Within r2SCAN, IrCuGa4 [I41/amd] is found to have a real dielectric function ε$_{1}$(633 nm) of -13 and an imaginary permittivity ε″ at 633 nm of 9.4.
orthorhombic Mg$_{2}$Ir$_{3}$Sn [Cmmm, No. 65] was studied in r2SCAN, where its real dielectric function ε$_{1}$(633 nm) equals -0.44 and its imaginary permittivity ε″ at 633 nm equals 18.